Relaxed structures from a DFT study of In on Si's site at the Si core of the basal 90° Shockley partial in SiC (P63mc)

They can include metastable forms and reference structures, such as a clean host or a free molecule. Learned potentials proposed many of the starting structures, and made any amorphous part.

The defect in the dipole's cell (C448InSi447, charge +2, net moment 1 μB), relaxed in r2SCAN:
896
Lattice="19.5304 -20.1947 -1.4829 17.7455 20.1947 1.5496 0 0 12.3107" pbc="T T T"
C 7.008 -2.977 -0.084
Si 5.33 -2.253 -0.102
C 19.097 -17.97 -0.024
Si 20.902 -17.346 -0.028
C 20.982 -15.453 -0.006
C 15.688 -15.416 -0.003
Si 17.469 -14.794 -0.001
Si 22.778 -14.831 -0.002
C 17.5 -12.905 0.017
C 22.814 -12.927 0.023
Si 15.741 -12.266 0.019
Si 21.043 -12.289 0.022
Si 26.389 -12.325 0.045
C 10.431 -10.404 0.025
C 15.737 -10.391 0.035
C 21.051 -10.395 0.039
C 26.398 -10.406 0.05
Si 13.965 -9.768 0.035
Si 19.273 -9.76 0.041
Si 24.618 -9.76 0.047
C 8.648 -7.945 0.005
Si 10.42 -7.348 0.037
C 31.803 -5.316 0.036
Si 6.933 -4.849 -0.033
Si 28.168 -4.607 0.034
C 33.712 -2.806 0.008
C 28.149 -2.623 0.002
Si 31.941 -2.164 0
C 25.721 -0.342 0.028
C 13.942 -7.893 0.051
C 19.25 -7.864 0.058
C 24.613 -7.842 0.059
C 29.972 -7.835 0.052
Si 15.697 -7.253 0.059
Si 21.022 -7.236 0.061
Si 26.395 -7.198 0.061
C 10.412 -5.502 0.061
C 15.646 -5.371 0.082
C 20.971 -5.342 0.079
C 26.376 -5.272 0.069
Si 12.139 -4.813 0.083
Si 17.393 -4.726 0.084
Si 22.739 -4.703 0.083
C 12.084 -2.93 0.129
C 17.282 -2.834 0.105
C 22.635 -2.802 0.105
Si 15.484 -2.217 0.118
Si 20.801 -2.191 0.103
Si 26.187 -2.133 0.069
C 15.262 -0.333 0.145
C 20.603 -0.304 0.12
Si 18.781 0.323 0.117
Si 24.017 0.354 0.116
Si 10.32 -2.404 0.155
Si 13.431 0.279 0.194
C 9.897 -0.572 0.452
C 8.309 -0.558 1.101
C 4.431 -2.874 1.45
Si 7.889 -2.389 1.441
C 2.923 -0.319 1.418
C 29.364 -0.185 1.404
Si 4.757 0.292 1.368
C 4.936 2.181 1.432
Si 6.779 2.764 1.439
Si 18.25 -17.328 1.518
C 23.656 -15.475 1.533
C 18.327 -15.44 1.535
Si 14.845 -14.76 1.541
Si 20.114 -14.812 1.537
Si 7.766 -7.343 1.537
C 7.778 -5.49 1.521
C 30.96 -2.742 1.546
Si 2.708 -2.214 1.455
Si 34.659 -2.188 1.538
Si 29.143 -2.107 1.535
C 34.862 -0.29 1.511
Si 36.679 0.335 1.513
Si 31.413 0.437 1.481
C 31.574 2.298 1.524
Si 33.371 2.899 1.529
Si 28.188 3.078 1.522
C 6.82 4.672 1.494
Si 29.965 5.486 1.547
Si 10.43 10.426 1.543
C 15.798 12.31 1.533
C 21.098 12.286 1.534
Si 17.583 12.931 1.529
Si 22.87 12.891 1.535
Si 12.239 12.966 1.532
C 17.639 14.826 1.51
C 22.906 14.767 1.512
Si 14.091 15.482 1.511
Si 19.432 15.452 1.504
C 19.545 17.35 1.474
Si 17.803 17.994 1.478
C 25.488 -12.952 1.576
C 14.86 -12.885 1.556
C 20.151 -12.915 1.557
Si 13.098 -12.253 1.558
Si 18.386 -12.279 1.559
Si 23.713 -12.303 1.567
C 13.091 -10.394 1.572
C 18.389 -10.393 1.576
C 23.724 -10.397 1.582
Si 11.315 -9.794 1.568
Si 16.615 -9.759 1.578
Si 21.942 -9.761 1.582
Si 27.291 -9.762 1.592
C 11.303 -7.937 1.577
C 16.589 -7.872 1.595
C 21.927 -7.856 1.597
C 27.294 -7.832 1.597
Si 13.055 -7.29 1.592
Si 18.352 -7.242 1.599
Si 23.705 -7.222 1.601
Si 29.076 -7.192 1.588
C 13.02 -5.419 1.618
C 18.297 -5.354 1.619
C 23.667 -5.32 1.617
C 29.084 -5.251 1.578
Si 9.541 -4.912 1.601
Si 14.753 -4.748 1.625
Si 20.055 -4.717 1.621
Si 25.444 -4.665 1.623
Si 30.909 -4.669 1.57
C 19.942 -2.823 1.639
Si 18.13 -2.202 1.644
C 10.513 2.084 1.647
C 15.947 2.202 1.643
C 21.269 2.228 1.632
C 26.471 2.552 1.599
Si 12.308 2.768 1.644
Si 17.708 2.837 1.63
Si 23.004 2.875 1.624
C 12.241 4.67 1.601
C 17.622 4.725 1.603
C 22.934 4.759 1.6
C 28.209 4.908 1.551
Si 8.628 5.281 1.56
Si 14.024 5.329 1.599
Si 19.384 5.366 1.598
Si 24.668 5.446 1.589
C 8.637 7.213 1.554
C 13.995 7.237 1.576
C 19.344 7.258 1.578
C 24.648 7.311 1.576
C 29.965 7.343 1.565
Si 12.206 7.858 1.568
Si 17.561 7.879 1.574
Si 22.87 7.901 1.575
Si 28.186 7.94 1.567
C 12.208 9.774 1.55
C 17.551 9.771 1.556
C 22.857 9.771 1.56
Si 15.777 10.405 1.551
Si 21.088 10.4 1.554
Si 26.398 10.391 1.565
C 9.556 -3.084 1.666
C 14.654 -2.857 1.655
C 25.368 -2.755 1.659
Si 12.868 -2.257 1.677
Si 23.503 -2.169 1.651
C 17.933 -0.317 1.656
C 23.272 -0.281 1.696
Si 16.113 0.31 1.673
Si 21.443 0.339 1.666
In 26.703 0.46 1.689
C 12.581 -0.376 1.759
Si 10.707 0.186 1.89
Si 7.492 0.207 2.748
C 5.616 -0.36 2.879
Si 20.902 -17.346 3.05
Si 6.933 -4.849 3.045
C 7.008 -2.977 2.993
Si 5.33 -2.253 2.976
C 32.205 -0.258 3.014
Si 2.069 0.321 2.966
Si 34.035 0.358 3.042
Si 29.085 0.617 3.015
C 7.685 2.103 2.968
C 2.236 2.211 2.988
Si 4.056 2.823 2.98
Si 5.931 5.326 3.034
C 20.285 14.809 3.047
Si 22.068 15.424 3.042
Si 16.774 15.464 3.045
C 16.882 17.365 3.022
C 19.097 -17.97 3.054
C 20.982 -15.453 3.072
C 15.693 -15.418 3.076
Si 17.47 -14.794 3.078
Si 22.778 -14.831 3.076
C 17.501 -12.905 3.095
C 22.814 -12.927 3.101
Si 15.742 -12.266 3.098
Si 21.043 -12.289 3.1
Si 26.389 -12.325 3.122
C 10.431 -10.405 3.104
C 15.737 -10.391 3.113
C 21.051 -10.395 3.116
C 26.398 -10.406 3.128
Si 13.966 -9.768 3.114
Si 19.273 -9.76 3.118
Si 24.618 -9.761 3.124
C 8.648 -7.944 3.083
C 13.942 -7.893 3.13
C 19.25 -7.865 3.135
C 24.613 -7.843 3.137
C 29.971 -7.834 3.129
Si 10.42 -7.348 3.115
Si 15.697 -7.253 3.137
Si 21.021 -7.237 3.139
Si 26.396 -7.201 3.139
C 10.412 -5.502 3.139
C 31.804 -5.316 3.108
Si 28.178 -4.62 3.124
C 33.717 -2.807 3.081
C 28.172 -2.654 3.11
Si 31.95 -2.161 3.073
C 34.2 2.244 3.065
C 29.01 2.414 3.076
Si 9.547 2.69 3.138
Si 30.795 2.984 3.078
C 9.53 4.623 3.117
C 14.941 4.709 3.143
C 20.285 4.737 3.14
C 30.816 4.835 3.088
C 25.555 4.853 3.137
Si 11.323 5.292 3.13
Si 16.713 5.353 3.137
Si 22.036 5.384 3.134
Si 27.307 5.49 3.097
C 11.312 7.216 3.109
C 16.675 7.251 3.116
C 22.001 7.269 3.116
C 27.301 7.342 3.105
Si 9.532 7.856 3.094
Si 14.887 7.87 3.112
Si 20.222 7.885 3.113
Si 25.521 7.926 3.112
C 9.537 9.78 3.082
C 14.883 9.771 3.092
C 20.209 9.769 3.096
C 25.512 9.782 3.105
Si 13.105 10.41 3.087
Si 18.438 10.404 3.091
Si 23.737 10.393 3.097
C 13.124 12.327 3.072
C 18.456 12.301 3.071
C 23.738 12.264 3.079
Si 14.918 12.941 3.068
Si 20.233 12.92 3.069
C 14.968 14.843 3.051
C 15.646 -5.372 3.159
C 20.969 -5.344 3.156
C 26.381 -5.277 3.154
Si 12.139 -4.813 3.16
Si 17.393 -4.726 3.161
Si 22.737 -4.706 3.16
C 12.084 -2.93 3.207
C 17.282 -2.834 3.181
C 22.629 -2.807 3.182
Si 10.319 -2.404 3.233
Si 15.484 -2.217 3.195
Si 20.799 -2.194 3.18
Si 26.254 -2.149 3.231
C 15.262 -0.333 3.221
C 20.596 -0.308 3.193
Si 18.78 0.323 3.191
Si 24.114 0.376 3.244
C 13.251 2.171 3.195
C 18.618 2.214 3.171
C 23.907 2.258 3.169
Si 15.025 2.817 3.177
Si 20.367 2.852 3.164
Si 25.597 2.997 3.155
Si 13.431 0.279 3.271
C 9.896 -0.572 3.529
C 25.986 -0.316 3.498
C 8.308 -0.557 4.178
Si 4.757 0.292 4.446
C 4.431 -2.874 4.527
Si 7.888 -2.389 4.519
Si 2.708 -2.214 4.532
C 2.924 -0.319 4.496
C 29.655 -0.214 4.497
C 4.936 2.181 4.51
Si 6.779 2.764 4.516
C 17.993 19.891 4.534
Si 18.25 -17.329 4.598
C 23.656 -15.475 4.611
C 18.328 -15.44 4.613
Si 14.841 -14.762 4.618
Si 20.114 -14.812 4.615
C 14.859 -12.886 4.633
C 20.151 -12.915 4.635
Si 13.096 -12.258 4.636
Si 18.386 -12.28 4.637
Si 23.713 -12.303 4.645
C 13.09 -10.397 4.649
Si 11.315 -9.795 4.645
Si 7.766 -7.343 4.615
C 7.778 -5.49 4.598
Si 30.922 -4.679 4.65
C 30.994 -2.768 4.627
Si 34.659 -2.189 4.616
Si 29.207 -2.099 4.609
C 34.856 -0.29 4.589
Si 36.678 0.335 4.592
Si 31.456 0.402 4.573
C 31.594 2.285 4.604
Si 33.376 2.896 4.61
Si 28.166 3.05 4.644
C 6.82 4.672 4.572
C 28.185 4.883 4.629
Si 8.628 5.281 4.638
Si 29.954 5.474 4.633
C 8.637 7.213 4.632
C 29.958 7.333 4.643
Si 12.206 7.858 4.646
Si 28.183 7.938 4.645
C 12.208 9.774 4.628
C 17.551 9.771 4.633
C 22.857 9.771 4.638
Si 10.43 10.426 4.621
Si 15.777 10.405 4.628
Si 21.088 10.4 4.632
Si 26.397 10.391 4.643
C 15.798 12.31 4.61
C 21.098 12.286 4.612
Si 17.583 12.931 4.607
Si 22.87 12.891 4.612
Si 12.239 12.966 4.607
C 17.639 14.826 4.587
C 22.906 14.767 4.59
Si 14.093 15.481 4.586
Si 19.432 15.452 4.581
C 19.545 17.35 4.551
Si 17.804 17.994 4.555
C 25.488 -12.952 4.654
C 18.389 -10.393 4.654
C 23.724 -10.398 4.659
Si 16.616 -9.759 4.656
Si 21.941 -9.762 4.659
Si 27.291 -9.763 4.67
C 11.303 -7.937 4.655
C 16.589 -7.872 4.673
C 21.925 -7.859 4.675
C 27.295 -7.834 4.676
Si 13.054 -7.29 4.67
Si 18.352 -7.242 4.677
Si 23.702 -7.228 4.679
Si 29.079 -7.194 4.67
C 13.02 -5.419 4.695
C 18.296 -5.355 4.696
C 23.66 -5.329 4.695
C 29.093 -5.256 4.662
Si 9.541 -4.912 4.679
Si 14.753 -4.748 4.702
Si 20.054 -4.718 4.699
Si 25.438 -4.685 4.706
C 9.556 -3.084 4.743
C 14.653 -2.857 4.732
C 19.94 -2.824 4.716
C 25.348 -2.794 4.744
Si 18.128 -2.203 4.721
Si 23.494 -2.181 4.725
C 17.932 -0.317 4.732
Si 21.436 0.337 4.727
C 10.513 2.084 4.724
C 15.947 2.202 4.72
C 21.269 2.227 4.704
C 26.449 2.385 4.706
Si 12.308 2.768 4.721
Si 17.708 2.837 4.706
Si 23.001 2.88 4.7
C 12.241 4.67 4.678
C 17.621 4.725 4.68
C 22.932 4.761 4.676
Si 14.024 5.329 4.676
Si 19.383 5.366 4.674
Si 24.666 5.448 4.667
C 13.995 7.237 4.653
C 19.343 7.258 4.655
C 24.646 7.311 4.655
Si 17.56 7.879 4.652
Si 22.869 7.902 4.652
Si 12.868 -2.257 4.755
C 12.58 -0.376 4.836
C 23.263 -0.291 4.753
Si 16.112 0.309 4.75
Si 10.707 0.186 4.968
Si 26.654 0.546 4.995
Si 7.492 0.207 5.825
C 5.615 -0.36 5.957
Si 2.069 0.32 6.044
Si 28.823 0.574 5.956
C 7.685 2.103 6.045
C 19.1 -17.97 6.133
Si 20.903 -17.346 6.128
C 20.983 -15.454 6.149
Si 6.933 -4.848 6.123
C 7.008 -2.976 6.071
Si 5.33 -2.253 6.054
C 32.222 -0.267 6.116
Si 34.04 0.355 6.135
C 2.237 2.211 6.066
C 34.203 2.242 6.146
C 29.028 2.409 6.145
Si 4.056 2.823 6.057
Si 30.78 2.968 6.148
Si 5.931 5.326 6.112
C 13.124 12.327 6.149
C 18.456 12.3 6.149
Si 14.918 12.941 6.146
Si 20.233 12.92 6.146
C 14.969 14.842 6.128
C 20.285 14.809 6.124
Si 22.068 15.424 6.12
Si 16.774 15.464 6.123
C 16.882 17.365 6.099
C 15.689 -15.42 6.152
Si 17.468 -14.796 6.155
Si 22.778 -14.831 6.154
C 17.5 -12.906 6.173
C 22.814 -12.927 6.178
Si 15.74 -12.267 6.175
Si 21.043 -12.29 6.178
Si 26.389 -12.325 6.2
C 10.43 -10.407 6.181
C 15.737 -10.392 6.191
C 21.051 -10.396 6.195
C 26.399 -10.408 6.205
Si 13.965 -9.769 6.191
Si 19.273 -9.761 6.196
Si 24.618 -9.761 6.202
C 8.648 -7.944 6.16
C 13.942 -7.894 6.207
C 19.25 -7.865 6.213
C 24.614 -7.844 6.215
C 29.973 -7.837 6.209
Si 10.42 -7.348 6.193
Si 15.697 -7.254 6.214
Si 21.021 -7.238 6.217
Si 26.398 -7.203 6.218
C 10.412 -5.502 6.216
C 15.645 -5.372 6.237
C 20.968 -5.344 6.234
C 26.383 -5.28 6.232
C 31.809 -5.321 6.191
Si 12.139 -4.813 6.238
Si 17.392 -4.727 6.239
Si 22.735 -4.707 6.238
Si 28.174 -4.607 6.195
C 33.725 -2.812 6.162
C 28.164 -2.615 6.169
Si 31.961 -2.166 6.157
C 18.616 2.214 6.247
Si 9.547 2.689 6.216
Si 20.364 2.852 6.24
Si 25.57 2.984 6.227
C 9.53 4.623 6.195
C 14.94 4.709 6.22
C 20.283 4.736 6.217
C 25.552 4.837 6.208
C 30.818 4.829 6.163
Si 11.323 5.292 6.208
Si 16.713 5.353 6.215
Si 22.033 5.385 6.21
Si 27.302 5.483 6.177
C 11.313 7.216 6.186
C 16.674 7.251 6.193
C 22 7.269 6.193
C 27.298 7.336 6.182
Si 9.532 7.856 6.171
Si 14.887 7.87 6.189
Si 20.221 7.886 6.191
Si 25.52 7.926 6.189
C 9.538 9.78 6.16
C 14.883 9.771 6.17
C 20.208 9.769 6.173
C 25.513 9.781 6.183
Si 13.105 10.411 6.164
Si 18.438 10.404 6.168
Si 23.737 10.393 6.174
C 23.738 12.264 6.156
C 12.084 -2.93 6.285
C 17.28 -2.835 6.258
C 22.625 -2.807 6.259
Si 10.32 -2.404 6.311
Si 15.482 -2.217 6.272
Si 20.795 -2.193 6.256
Si 26.215 -2.111 6.273
C 15.26 -0.333 6.298
C 20.597 -0.306 6.266
Si 13.431 0.279 6.348
Si 18.778 0.323 6.266
Si 24.036 0.369 6.316
C 13.251 2.171 6.272
C 23.878 2.258 6.25
Si 15.024 2.817 6.254
C 25.829 -0.242 6.432
C 9.897 -0.572 6.607
C 8.309 -0.557 7.256
C 29.543 -0.197 7.532
Si 4.756 0.292 7.524
C 4.431 -2.874 7.605
Si 7.888 -2.389 7.597
Si 2.708 -2.214 7.611
C 2.922 -0.319 7.574
Si 31.406 0.407 7.633
C 4.936 2.181 7.588
Si 6.779 2.764 7.594
C 6.82 4.672 7.649
C 19.546 17.35 7.629
Si 17.804 17.994 7.633
C 17.995 19.891 7.611
Si 18.248 -17.329 7.673
C 23.656 -15.475 7.689
C 18.328 -15.441 7.69
Si 14.838 -14.766 7.694
Si 20.113 -14.812 7.692
C 25.488 -12.952 7.732
C 14.857 -12.889 7.71
C 20.151 -12.915 7.712
Si 13.095 -12.259 7.712
Si 18.386 -12.28 7.714
Si 23.713 -12.303 7.722
C 13.089 -10.398 7.725
C 18.388 -10.394 7.731
C 23.724 -10.398 7.737
Si 11.315 -9.795 7.722
Si 16.615 -9.76 7.733
Si 21.942 -9.762 7.737
Si 27.292 -9.765 7.747
C 11.303 -7.937 7.732
Si 7.766 -7.343 7.693
Si 13.055 -7.29 7.747
Si 29.078 -7.192 7.745
C 7.778 -5.49 7.676
C 29.09 -5.249 7.735
Si 30.918 -4.673 7.726
C 30.983 -2.758 7.701
Si 34.665 -2.19 7.695
Si 29.187 -2.085 7.683
C 34.871 -0.292 7.671
Si 36.682 0.334 7.671
C 31.583 2.283 7.68
Si 33.368 2.893 7.687
Si 28.176 3.035 7.691
C 28.182 4.873 7.706
Si 8.628 5.281 7.715
Si 24.663 5.442 7.743
Si 29.952 5.466 7.705
C 8.637 7.213 7.709
C 13.995 7.237 7.731
C 19.343 7.258 7.732
C 24.646 7.307 7.729
C 29.956 7.328 7.721
Si 12.207 7.858 7.723
Si 17.56 7.879 7.729
Si 22.869 7.901 7.729
Si 28.182 7.936 7.722
C 12.208 9.773 7.706
C 17.551 9.771 7.711
C 22.857 9.77 7.715
Si 10.431 10.424 7.699
Si 15.777 10.405 7.706
Si 21.088 10.4 7.709
Si 26.398 10.391 7.72
C 15.797 12.31 7.687
C 21.098 12.286 7.689
Si 17.583 12.931 7.684
Si 22.87 12.891 7.69
Si 12.241 12.963 7.687
C 17.639 14.825 7.665
C 22.905 14.767 7.667
Si 14.097 15.478 7.666
Si 19.432 15.452 7.659
C 16.588 -7.872 7.75
C 21.926 -7.858 7.753
C 27.297 -7.837 7.752
Si 18.351 -7.243 7.755
Si 23.704 -7.225 7.756
C 13.02 -5.419 7.773
C 18.295 -5.355 7.774
C 23.664 -5.323 7.771
Si 9.541 -4.912 7.757
Si 14.753 -4.748 7.78
Si 20.052 -4.718 7.776
Si 25.442 -4.673 7.775
C 9.556 -3.084 7.821
C 14.654 -2.856 7.81
C 19.936 -2.824 7.792
C 25.353 -2.767 7.805
Si 12.869 -2.257 7.833
Si 18.126 -2.202 7.797
Si 23.484 -2.175 7.803
C 17.927 -0.316 7.807
C 23.226 -0.288 7.84
Si 16.11 0.31 7.826
Si 21.415 0.338 7.814
C 10.513 2.084 7.802
C 15.945 2.202 7.797
C 21.257 2.228 7.785
C 26.445 2.385 7.772
Si 12.308 2.767 7.799
Si 17.706 2.838 7.784
Si 22.986 2.885 7.779
C 12.241 4.67 7.756
C 17.62 4.726 7.758
C 22.927 4.763 7.754
Si 14.024 5.329 7.754
Si 19.382 5.366 7.752
C 12.581 -0.376 7.915
Si 26.536 0.557 7.934
Si 10.707 0.186 8.046
Si 7.492 0.207 8.903
C 5.616 -0.36 9.034
C 7.008 -2.977 9.149
Si 5.33 -2.253 9.131
Si 2.068 0.32 9.124
Si 28.899 0.571 9.069
C 7.685 2.103 9.123
C 2.236 2.211 9.145
Si 4.056 2.823 9.136
C 19.095 -17.97 9.211
Si 20.901 -17.346 9.205
C 20.981 -15.454 9.227
C 15.69 -15.42 9.228
Si 17.468 -14.796 9.231
Si 22.777 -14.831 9.232
C 17.5 -12.906 9.25
C 8.648 -7.945 9.238
Si 6.933 -4.849 9.2
C 33.723 -2.811 9.237
C 28.167 -2.626 9.246
Si 31.958 -2.161 9.229
C 32.217 -0.264 9.172
Si 34.031 0.354 9.2
C 34.202 2.241 9.221
C 29.002 2.398 9.223
Si 30.777 2.961 9.224
C 30.811 4.823 9.241
Si 5.931 5.326 9.19
Si 9.532 7.855 9.249
C 9.538 9.778 9.238
C 14.883 9.771 9.248
Si 13.106 10.41 9.243
Si 18.438 10.404 9.246
C 13.125 12.325 9.228
C 18.455 12.301 9.227
C 23.738 12.264 9.234
Si 14.919 12.94 9.224
Si 20.232 12.92 9.224
C 14.971 14.841 9.207
C 20.285 14.809 9.202
Si 22.067 15.424 9.198
Si 16.776 15.463 9.201
C 16.886 17.363 9.178
C 22.814 -12.927 9.256
Si 15.741 -12.267 9.251
Si 21.043 -12.29 9.255
Si 26.389 -12.325 9.278
C 10.43 -10.405 9.258
C 15.737 -10.392 9.267
C 21.051 -10.396 9.272
C 26.399 -10.407 9.283
Si 13.966 -9.768 9.267
Si 19.273 -9.761 9.273
Si 24.618 -9.761 9.28
C 13.942 -7.893 9.284
C 19.249 -7.865 9.29
C 24.614 -7.844 9.292
C 29.972 -7.835 9.285
Si 10.42 -7.348 9.27
Si 15.697 -7.253 9.292
Si 21.02 -7.238 9.294
Si 26.398 -7.204 9.292
C 10.412 -5.502 9.294
C 15.646 -5.371 9.315
C 20.966 -5.345 9.311
C 26.384 -5.284 9.3
C 31.807 -5.32 9.266
Si 12.139 -4.813 9.316
Si 17.393 -4.726 9.317
Si 22.732 -4.708 9.314
Si 28.175 -4.609 9.272
C 17.282 -2.833 9.338
C 22.616 -2.812 9.332
Si 20.788 -2.193 9.333
Si 26.236 -2.118 9.336
C 20.57 -0.307 9.342
Si 18.767 0.323 9.344
C 18.612 2.215 9.326
C 23.876 2.263 9.321
Si 9.547 2.689 9.293
Si 15.025 2.817 9.332
Si 20.359 2.854 9.319
Si 25.569 2.985 9.318
C 9.53 4.623 9.272
C 14.941 4.709 9.299
C 20.281 4.738 9.295
C 25.552 4.838 9.279
Si 11.323 5.292 9.286
Si 16.713 5.352 9.293
Si 22.031 5.387 9.29
Si 27.301 5.484 9.251
C 11.313 7.215 9.264
C 16.675 7.251 9.271
C 21.999 7.27 9.271
C 27.297 7.337 9.259
Si 14.887 7.87 9.267
Si 20.22 7.886 9.268
Si 25.52 7.927 9.264
C 20.208 9.769 9.251
C 25.513 9.782 9.259
Si 23.737 10.393 9.252
C 12.084 -2.93 9.362
Si 10.32 -2.404 9.388
Si 15.484 -2.217 9.351
C 15.263 -0.332 9.377
C 25.913 -0.23 9.446
Si 13.432 0.28 9.426
Si 24.037 0.381 9.377
C 13.251 2.171 9.35
C 9.897 -0.572 9.685
C 8.309 -0.557 10.334
C 29.62 -0.21 10.6
Si 4.757 0.291 10.602
C 4.432 -2.874 10.683
Si 7.889 -2.389 10.674
Si 2.709 -2.214 10.688
C 2.924 -0.319 10.652
Si 31.414 0.398 10.697
C 4.936 2.181 10.665
Si 6.779 2.764 10.672
C 6.82 4.672 10.727
C 17.639 14.826 10.744
C 22.906 14.767 10.745
Si 14.095 15.479 10.743
Si 19.432 15.452 10.737
C 19.546 17.35 10.708
Si 17.804 17.994 10.713
C 17.992 19.891 10.693
Si 18.247 -17.329 10.752
C 23.656 -15.475 10.766
C 18.326 -15.441 10.768
Si 14.841 -14.762 10.768
Si 20.113 -14.812 10.77
C 25.488 -12.952 10.809
C 14.86 -12.886 10.787
C 20.15 -12.915 10.79
Si 13.099 -12.253 10.788
Si 18.386 -12.28 10.792
Si 23.713 -12.303 10.8
C 13.091 -10.394 10.802
C 18.388 -10.393 10.809
C 23.724 -10.397 10.815
Si 11.315 -9.794 10.8
Si 16.615 -9.759 10.81
Si 21.941 -9.763 10.815
Si 27.291 -9.762 10.825
C 11.303 -7.937 10.81
C 16.589 -7.872 10.828
C 21.924 -7.859 10.83
C 27.294 -7.833 10.831
Si 7.766 -7.343 10.77
Si 13.055 -7.29 10.825
Si 18.352 -7.242 10.832
Si 23.701 -7.227 10.833
Si 29.077 -7.191 10.823
C 7.778 -5.49 10.754
C 23.659 -5.329 10.847
C 29.089 -5.251 10.812
Si 9.541 -4.912 10.834
Si 25.436 -4.685 10.837
Si 30.918 -4.675 10.802
C 25.341 -2.798 10.845
C 30.986 -2.765 10.778
Si 34.656 -2.189 10.773
Si 29.197 -2.087 10.755
C 34.848 -0.29 10.751
Si 36.673 0.335 10.751
C 31.586 2.28 10.753
Si 33.367 2.892 10.76
Si 28.158 3.048 10.775
C 12.241 4.67 10.834
C 17.621 4.725 10.837
C 22.928 4.763 10.83
C 28.181 4.883 10.782
Si 8.628 5.281 10.793
Si 14.024 5.329 10.832
Si 19.383 5.366 10.832
Si 24.662 5.452 10.816
Si 29.951 5.47 10.783
C 8.637 7.213 10.787
C 13.995 7.237 10.809
C 19.343 7.258 10.811
C 24.645 7.314 10.803
C 29.957 7.331 10.799
Si 12.206 7.858 10.801
Si 17.56 7.879 10.807
Si 22.868 7.903 10.806
Si 28.182 7.938 10.799
C 12.208 9.774 10.784
C 17.551 9.771 10.789
C 22.856 9.772 10.793
Si 10.43 10.425 10.776
Si 15.777 10.405 10.784
Si 21.088 10.401 10.787
Si 26.397 10.391 10.798
C 15.798 12.31 10.766
C 21.098 12.286 10.767
Si 17.583 12.931 10.763
Si 22.87 12.891 10.768
Si 12.24 12.965 10.764
C 13.02 -5.419 10.85
C 18.297 -5.354 10.852
Si 14.753 -4.748 10.858
Si 20.054 -4.717 10.855
C 9.556 -3.084 10.899
C 14.654 -2.856 10.888
C 19.94 -2.822 10.874
Si 12.869 -2.257 10.911
Si 18.128 -2.201 10.878
Si 23.483 -2.176 10.867
C 17.931 -0.316 10.891
C 23.204 -0.289 10.884
Si 16.112 0.31 10.908
Si 21.408 0.339 10.874
C 10.514 2.084 10.88
C 15.946 2.202 10.876
C 21.258 2.229 10.86
C 26.431 2.396 10.85
Si 12.308 2.767 10.877
Si 17.707 2.837 10.863
Si 22.99 2.883 10.861
C 12.581 -0.376 10.992
Si 26.595 0.546 11.027
Si 10.707 0.186 11.123
Si 7.492 0.207 11.981
Si 28.787 0.588 12.033
C 5.616 -0.36 12.112
Si 2.069 0.32 12.199
C 7.686 2.103 12.201
C 2.236 2.211 12.221
Si 4.056 2.823 12.213
C 32.172 -0.262 12.269
Si 34.022 0.358 12.29
C 34.195 2.243 12.3
C 29.018 2.411 12.286
Si 30.773 2.969 12.287
C 30.818 4.83 12.316
C 25.546 4.863 12.349
Si 5.931 5.326 12.267
Si 27.304 5.491 12.331
C 11.313 7.216 12.342
C 16.675 7.251 12.349
C 22.001 7.269 12.349
C 27.3 7.342 12.337
Si 9.532 7.856 12.327
Si 14.887 7.87 12.345
Si 20.222 7.885 12.347
Si 25.52 7.925 12.343
C 9.537 9.78 12.315
C 14.883 9.771 12.326
C 20.208 9.769 12.329
C 25.512 9.781 12.337
Si 13.105 10.411 12.32
Si 18.438 10.404 12.324
Si 23.737 10.393 12.33
C 13.124 12.328 12.306
C 18.456 12.3 12.305
C 23.738 12.264 12.312
Si 14.918 12.941 12.302
Si 20.233 12.92 12.302
C 14.968 14.843 12.286
C 20.285 14.809 12.28
Si 22.068 15.424 12.275
Si 16.774 15.464 12.279
C 16.88 17.366 12.257
C 13.251 2.171 12.428
C 18.617 2.215 12.406
C 23.884 2.255 12.398
Si 9.547 2.689 12.371
Si 15.025 2.817 12.411
Si 20.366 2.852 12.399
Si 25.573 3.012 12.382
C 9.53 4.623 12.35
C 14.941 4.709 12.377
C 20.285 4.736 12.374
Si 11.323 5.292 12.364
Si 16.713 5.353 12.371
Si 22.036 5.385 12.369
C 17.994 19.891 13.767
